Computed values

With r2SCAN+rVV10, we obtain for CsCl-type YRh a plasma energy along the a direction of 4.55 eV, a b-axis plasma frequency of 4.55 eV, a plasma frequency for light polarized along c of 4.55 eV and a largest principal plasma frequency of 4.55 eV.
Calculations on F4 K3 Nb8 O10 (space group P4mm, no. 99) with r2SCAN yield a plasma energy along the a direction of 2.53 eV, a b-axis plasma frequency of 2.53 eV and a plasma frequency for light polarized along c of 0.03 eV.